Simulation summary

At the r²SCAN level, grain-boundary diffusion of H along the Σ11 (113)[11̄0] symmetric tilt boundary of fcc Cu (remark: this method missed its lab check) shows a migration barrier of the interstitial H (along [1-10]) of 0.29 eV and a migration barrier of the interstitial H (along [33-2]) of 0.34 eV.

At the r²SCAN level, H diffusion along the coincidence interface of Rh(111) with TiN(001) (periodic interface cell with 16:11 surface cells, 4.3° between the lattices, TiN strain 2.4% × -0.8%) (remark: this method missed its lab check; an idealized interface) shows a migration barrier of the interstitial H (along [-101]) of 0.26 eV and a migration barrier of the interstitial H (along [1-21]) of 0.26 eV.

At the RPBE level, diffusion of H along the fcc Ir Σ5 (310)[001] symmetric tilt GB (remark: the same calculation in r2SCAN missed its lab check) shows a migration barrier of the interstitial H (along [001]) of 0.25 eV and a migration barrier of the interstitial H (along [1-30]) of 0.09 eV.

According to r²SCAN, grain-boundary diffusion of H along the Σ11 (113)[11̄0] symmetric tilt boundary of fcc Ag (remark: this method missed its lab check) has a migration barrier of the interstitial H (along [1-10]) of 0.13 eV and a migration barrier of the interstitial H (along [33-2]) of 0.19 eV.